{"compound": "Fe2P-type Pd2Ge", "method": "PBE", "remark": "doubtful: it includes the strain energy of another functional's geometry", "formation energy [eV atom⁻¹]": -0.5}
{"compound": "SrIrO3", "space_group": "No. 63", "method": "SevenNet-l3i5 (machine-learned potential)", "formation energy [eV atom⁻¹]": -1.6}
{"compound": "TlInI2", "system": "isolated sheet", "method": "PET-OMAD-S (machine-learned potential)", "formation energy [eV atom⁻¹]": -0.6}
{"compound": "AlInGa2Sb4", "space_group": "No. 8", "method": "PBEsol", "formation energy [eV atom⁻¹]": -0.1}
{"compound": "aluminum nitride", "method": "PBEsol+D3(BJ)", "remark": "doubtful: it includes the strain energy of another functional's geometry", "formation energy [eV atom⁻¹]": -1.7, "measured": "formation enthalpy -318 kJ/mol (298.15 K)"}
{"compound": "Al3InGa2As6", "space_group": "No. 1", "method": "PBE", "formation energy [eV atom⁻¹]": -0.4}
{"compound": "Y2ScGaN4", "space_group": "No. 160", "method": "PBE", "remark": "doubtful: it includes the strain energy of another functional's geometry", "formation energy [eV atom⁻¹]": -1.3}
{"compound": "WPdSi", "space_group": "No. 189", "method": "PET-OMat-S (machine-learned potential)", "formation energy [eV atom⁻¹]": -0.2}